Computed values

With HSE06, we obtain for substitutional lithium on the magnesium site in rocksalt magnesium oxide (charge 0, spin 1/2, about C4v symmetry, nucleus: Mg with 6 O at 2.06 to 2.14 Å, 2.14 Å from the atom with the most spin, mean of 4 alike) (remark: HSE06, which gave the structure, may spread the hole too far; the isotropic part lacks core polarization) an isotropic ²⁵Mg hyperfine coupling a of 2.21 MHz and an axial ²⁵Mg hyperfine coupling b (A∥ = a + 2b) of -0.19 MHz.
Calculations on an O atom (bonded to 2 Ga and 2 Zn; 3.44 Å from the defect) at an O vacancy holding one H (charge +1; as H on metal; the missing O was bonded to 1 Ga and 3 Zn; nearest metals Zn at 1.6 Å, Ga at 2.3 Å, Zn at 2.5 Å, Ga at 3.0 Å and Zn at 3.2 Å) in amorphous In-Ga-Zn oxide (In:Ga:Zn = 1:3:6) with r2SCAN (remark: not checked against measurements; a learned potential made the glass; without the cell's charged background, about 0.2 eV higher per unit of positive charge; with the core hole its sign may differ) yield an initial-state O 1s binding-energy shift (relative to its element's mean in the defect-free film) of 0.42 eV and an initial-state O 1s binding-energy shift (relative to the same atom without the defect) of -0.06 eV.
With r2SCAN, we obtain for Ca on Ga's site in beta-Ga2O3 [C2/m] (on the Ga site with 6 O neighbours at a mean 2.00 Å, net spin 1 μB at charge 0 and 0 μB at charge -1) (remark: this method missed its lab check) a transition level above valence band (0/-1) of 0.19 eV and a transition level below conduction band (0/-1) of 2.83 eV.
Calculations on the reaction ScCp2Cl(g) + 8/3 SiH3Cl(g) → ScSi(s) + 1/6 SiCl4(g) + 2 CpH(g) + 3/2 SiCl2(g) + 3 H2(g) with ωB97M(2) with measured sublimation enthalpies and rev-vdW-DF2's formation energy of the solid (remark: the same calculation in ωB97M-V missed its lab check) yield a reaction enthalpy at 298 K of 3.99 eV.
With RPBE on rescaled PBEsol geometries, we obtain for atomic fluorine adsorbed on the (110) surface of nickel monoaluminide [Pm-3m] ((5 4 -1) vicinal slab, no reconstruction, steps ∥ [1-11], terraces 10.5 Å across, 1 F/9.9 Å of step, mid-terrace adsorption with 2-fold bonding to terrace Al) (remark: not checked against measurements) an energy relative to its best terrace site of 0.08 eV.
Calculations on SiH3CH3* → SiH2CH3* + H* on CoSi2(111), Si-terminated, 0.7 iPr-DAD nm⁻² precoverage (1.49 nm² cell, iPr-dad: 1,4-diisopropyl-1,4-diazabutadiene) with rev-vdW-DF2 (remark: this method missed its lab check on clean surfaces' barriers; DFT didn't follow the whole path; an earlier saddle may be higher; the clean surface's cell may differ in width) yield an energy of the transition state less that on the clean surface, both relative to the gas of -0.45 eV.
Calculations on an O atom (neighbours Ga at 1.83 Å (which has 4 O), Zn at 1.88 Å (4 O), In at 2.26 Å (5 O); 3.76 Å from the defect) at an O vacancy holding two H (charge 0; as two H on metals; the missing O was bonded to 1 In and 3 Zn; nearest metals Zn at 1.8 Å, In at 1.9 Å, Zn at 2.0 Å, Zn at 3.2 Å and Zn at 3.2 Å) in amorphous InGaZnO4 of low density (4.75 g/cm³) with r2SCAN (remark: such values missed their lab check; a learned potential made the glass; includes a lasting rearrangement of the glass) yield a quadrupole coupling C_Q of ¹⁷O of 4.55 MHz and a field-gradient asymmetry η of 0.49.
Calculations on a free-standing (111) slab of nonpolar orthorhombic (Pbcn) HfO2 with 5 cation layers (pristine surface, indexed using lattice parameters 4.9, 5.7 and 5.2 Å) with one-shot HSE06 on r2SCAN+rVV10 orbitals and geometries (remark: not checked against measurements; it may have no barrier to the lower form; only metastable) yield a surface energy (mean of both faces) of 1.35 J/m² and an energy relative to the bulk monoclinic (P21/c) phase of 472.4 meV per cation.
With HSE06, we obtain for substitutional N on an O site near the amorphous SiO2/amorphous InGaZnO4 interface (at a depth of 0.3 Å in amorphous SiO2 from interface 1, with 1 In, 1 Si and 1 Zn nearest neighbors) (remark: one site in one model) a net spin moment (charge state 0) of 1 μB, a length of the N atom's shortest bond, to Si (charge state 0) of 1.733 Å, an intrinsic atomic orbital (IAO) charge of the N atom (charge state 0) of -0.87 e and a largest Hirshfeld spin of one atom, on N (charge state 0) of 0.77 μB.
Calculations on Au on Si's site next to interstitial Cr in diamond cubic Si [Fd-3m] (charge +1, spin 1, about C3v symmetry, nucleus: Si with 3 Si at 2.33 Å and 1 Au at 2.36 Å, 4.95 Å from the atom with the most spin) with HSE06 (remark: may be spin-contaminated; the isotropic part lacks core polarization) yield an isotropic ²⁹Si hyperfine coupling a of 11.3 MHz and an axial ²⁹Si hyperfine coupling b (A∥ = a + 2b) of 11.6 MHz.
Calculations on the reaction in water in which HO2⁻ retains its O–O bond while cleaving the Si–N bond of a Si(CH2SiH3)(OH)2-NHSiH3 cluster used to model SiCN (3 added explicit waters, c(etchant) = 1 mol/L, along the associative path) with LC-ωPBE-D3(BJ)/SMD//B3LYP-D4 (remark: this method missed its lab check) yield a Gibbs energy of the product complex relative to the separated reactants (25 °C) of -10.7 kJ/mol.
Calculations on substitutional titanium on the germanium site in hexagonal germanium dioxide (charge +1, spin 1/2, about C1 symmetry, nucleus: Ge with 4 O at 1.73 to 1.76 Å, 4.36 Å from the atom with the most spin) with DD-PBE0 on HSE06 geometries (remark: a lower, rearranged state exists) yield a quadrupole coupling eQVzz/h of ⁷³Ge of -17.8 MHz and a net spin on the atom (in its Voronoi cell) of 0.000 electrons.
Calculations on substitutional cadmium on the aluminum site in wurtzite aluminum nitride (charge 0, spin 1/2, about C3v symmetry, nucleus: N with 4 Al at 1.91 to 1.92 Å, 5.22 Å from the atom with the most spin) with r2SCAN on HSE06 geometries (remark: in a test radical the isotropic part was over 25% off the all-electron value) yield an isotropic ¹⁴N hyperfine coupling a of 2.95 MHz and an axial ¹⁴N hyperfine coupling b (A∥ = a + 2b) of 0.85 MHz.
Calculations on the ligand transfer O* + PCl3 → O-PCl2* + Cl*, which hands Cl to a top Y atom (originally bonded to 5 O) on bare bixbyite Y2O3(111) (1.94 nm² cell) with transition-state theory on HSE06-D3(BJ)//r2SCAN+rVV10 (remark: not checked against measurements; a barrierless path may exist; a lower path may exist; the ligand ends on another atom) yield a log10 of the rate constant of crossing the barrier in s⁻¹ (from the adsorbed state, 150 °C) of 10.3, a log10 of the rate constant of crossing the barrier in s⁻¹ (from the adsorbed state, 250 °C) of 10.7 and a log10 of the rate constant of crossing the barrier in s⁻¹ (from the adsorbed state, 350 °C) of 11.0.
Calculations on substitutional tungsten on the hafnium site in ordered Hf0.5Zr0.5O2 [Pc] (polar orthorhombic phase, Hf and Zr in alternate (001) planes, charge 0, spin 1, about C1 symmetry, nucleus: W with 7 O at 2.03 to 2.26 Å, part of the defect and with the most spin) with PBEsol on HSE06 geometries (remark: transition-metal guests' couplings missed their lab check; much of the isotropic part may be the PAW potential's error; the PAW potential made test molecules' isotropic parts too large; the orbital term is left out, and may be large; the isotropic part lacks core polarization) yield an isotropic ¹⁸³W hyperfine coupling a of -112 MHz.
Calculations on the HF adsorbate on a tetragonal WSi2(112) slab with Si termination and a pre-existing F adlayer of 16.9 atoms nm⁻² (surface cell area 1.24 nm²) with rev-vdW-DF2 (remark: the surface itself rearranges; the layer has a lower arrangement that the search missed; may include a further rebuilding of the surface) yield a F-H bond length within the adsorbate of 0.94 Å.
Calculations on interstitially incorporated Ir in amorphous Zr2Al2O7 (most stable site in each amorphous cell, cell-averaged) with r2SCAN (remark: not checked against measurements; a learned potential made the glass) yield a transition level above valence band (+3/+1) of 1.52 eV and a transition level above valence band (+1/-1) of 2.89 eV.
With rev-vdW-DF2, we obtain for the Ir_Ru defect 2.3 Å below the Ru(10-11) surface (remark: this method missed its lab check on pure metals) a substitution energy (Ir taken from solid Ir, Ru returned to solid Ru) of -0.09 eV and a segregation energy (from the like site 4.4 Å deep, negative if this site is favored) of 0.13 eV.
With rev-vdW-DF2, we obtain for the band of the symmetric Cu-O stretch of O bonded to three Cu and Ru (2 modes per cell) at the reacting site after the step RuO4 → RuO3* + O* on bare (111)-oriented Cu (cell area 0.9 nm²) (remark: such values missed their lab check in r2SCAN+rVV10; the product may have lower forms) a harmonic wavenumber (intensity-weighted mean) of 334 cm-1.
With r2SCAN+rVV10, we obtain for the etch step (*N)2(*NH)Si(NH2) + HBr(g) → (*N)2(*NH)SiBr + NH3(g) (HBr replacing NH2) on β-Si3N4(0001) with 6.0 NH2 and 6.0 NH per nm² (1.50 nm² cell) (remark: not checked against measurements; a proton is already shared or passed in the adsorbed state) an adsorption energy before reaction (negative if bound) of -1.19 eV.
With r2SCAN on r2SCAN+rVV10 geometries, we obtain for one H2O molecule in vitreous ZnSnO3 (energetically preferred site in one glass model, centered 2.42 Å from the nearest atom of the unperturbed network, closest approach H–O at 1.71 Å) (remark: not checked against measurements; a learned potential made the glass; for the intact gas, which may also react with the glass; the energy may include a settling of the glass; a lower site may be missing) a solution energy (from the free gas, negative if bound) of -0.28 eV.
Calculations on an In atom (bonded to 5 O; 2.44 Å from the defect) at an O vacancy (charge +2; the missing O was bonded to 3 In; nearest metals In at 2.2 Å, In at 2.3 Å, In at 2.4 Å, Ga at 3.6 Å and Ga at 3.8 Å) in amorphous In-Ga oxide (In:Ga = 3:1) with LAK on r2SCAN geometries (remark: such values missed their lab check, which had only other elements; a learned potential made the glass; includes a lasting rearrangement of the glass) yield a quadrupole coupling C_Q of ¹¹⁵In of 286 MHz.
Calculations on a hydroxyl's O at interstitial H (charge +1) in non-crystalline In–Ga–Zn oxide with [In]:[Ga]:[Zn] = 2:3:1 with r2SCAN ΔSCF (remark: a learned potential made the glass; some sites aren't minima in HSE06; some sites include a lasting rearrangement of the glass) yield a scatter (1σ) of the core-level O 1s binding-energy shift (over 34 sites) of 0.36 eV.
Calculations on the band of the Si-O stretch of O bonded to Hf and Si (the lower in wavenumber of 2 such; one mode per cell) at the reacting site after the step O-H* + O-Hf(OH)3* → (O)2Hf(OH)2* + H2O (earlier: HfCl4 binds at O-H and loses Cl as HCl, then H2O replaces the grafted group's Cl with OH, releasing HCl (three times)) on amorphous SiO2 with 4.1 OH/nm² (cell area 1.5 nm²) with rev-vdW-DF2 (remark: one small patch, and a learned potential made the glass; the product may have lower forms) yield a mean length of the stretching bonds of 1.614 Å.
Calculations on wurtzite Al0.67Sc0.33N with Zn on 2.08% of the cation sites and Hf on 2.08% of the cation sites (stress-free, one quasi-random Al30Sc16HfZnN48 cell, uniform polarization reversal through the layered hexagonal structure) with r2SCAN+rVV10 (remark: this method missed its lab check; real films switch at far lower fields) yield an intrinsic coercive field from the path's steepest slope (forward) of 11.2 MV/cm and an intrinsic coercive field from the path's steepest slope (backward) of 10.3 MV/cm.
Calculations on sphalerite-type AlN with Li and Hf occupying 12.5% and 25% of the cation sublattice, respectively (fully relaxed, single Al30Hf12Li6N48 SQS) with r2SCAN+rVV10 yield a mean Bader charge of Al of 2.48 e, a mean Bader charge of Li of 0.87 e, a mean Bader charge of Hf of 2.29 e and a mean Bader charge of N of -2.23 e.
With r2SCAN+rVV10, we obtain for a short-circuited capacitor of tetragonal P4mm PbZr0.5Ti0.5O3(001) with Ir-terminated IrAl(001) electrodes (17 cation planes thick, ending in PbO, ordered alloy, CsCl-type IrAl strained to fit the film, abrupt single-domain model) (remark: not checked against measurements; the electrode is strained by up to 5.7%) an out-of-plane zero-field polarization of the structure in the film's middle of 85.8 μC/cm², an electric displacement field in the film's middle of 86.1 μC/cm² and an out-of-plane strain in the film's middle (relative to the bulk at the same in-plane lattice) of 0.2 %.
Calculations on polar orthorhombic (Pca21) Hf0.5Zr0.5O2 with Ce on 12.5% of the cation sites ((111) film at 0% biaxial strain, one quasi-random Hf14Zr14Ce4O64 cell, uniform polarization reversal with oxygen crossing the cation planes, through Pbcm) with HSE06 on r2SCAN+rVV10 geometries yield a theoretical band gap (at the transition state) of 3.83 eV.
Calculations on an In atom (bonded to 6 O; 3.69 Å from the defect) at an O vacancy with one H 2.8 Å away (charge -1; as H on metal; the missing O was bonded to 3 In; the metals nearest to the vacant site are In at 1.6 Å, In at 1.8 Å, In at 2.3 Å, In at 3.2 Å and Ga at 3.6 Å) in non-crystalline In–Ga–Zn oxide with [In]:[Ga]:[Zn] = 3:1:1 with r2SCAN (remark: not checked against measurements; a learned potential made the glass; it may ionize in a larger cell; metals trap two of the electrons, and in HSE06 such forms are almost never as stable as charge +1; without the cell's charged background, about 0.2 eV higher per unit of positive charge; with the core hole its sign may differ) yield an initial-state In 1s binding-energy shift (relative to its element's mean in the defect-free film) of -0.03 eV and an initial-state In 1s binding-energy shift (relative to the same atom without the defect) of 0.03 eV.
Calculations on an O atom (bonded to 1 P at 1.64 Å and 1 Si at 1.64 Å with an angle of 152°; bonded to the added P; 0.7 Å into the Si from the interface) at a Si dangling bond (backed by two Si and one O) with P in place of the Si (charge 0; 1.1 Å into the Si from the interface) in a stack of SiO2 film on the Si(001) substrate with r2SCAN ΔSCF on HSE06 geometries (remark: atoms' shifts narrowly missed their lab check; one small model of the interface) yield a core-level O 1s binding-energy shift (relative to the same atom without the defect) of 0.19 eV.
With ωB97M-V//r2SCAN+rVV10, we obtain for O3 on pristine cubic (zinc-blende) ZnS(110) (intact molecule, surface coverage 0.82 nm^-2) (remark: the same calculation in r2SCAN+rVV10 missed its lab check; at best metastable, as a reacted form is lower in r2SCAN+rVV10) an adsorption energy (negative if bound) of -0.30 eV.
With RPBE on r2SCAN geometries, we obtain for substitutional tungsten on the hafnium site in hafnium diboride [P6/mmm] (element-rich limits at μ_i = μ_i(pure element) or where a vacancy formation energy reaches zero, other compounds neglected) (remark: not checked against measurements; may not be converged with the cell's size) a solution energy (Hf-rich, W from bulk W) of 2.69 eV and a solution energy (B-rich, W from bulk W) of -0.25 eV.